Q: What does rev-vdW-DF2 give for SiHCl3 adsorbed on the Cp-precovered, Ni/Si-terminated NiSi(111) surface (1.9 Cp/nm²) (surface cell area 1.54 nm²)?
A: The longest Cl-Si bond length in the adsorbate is 2.06 angstrom and the d_Si–H of the adsorbed species is 1.48 angstrom.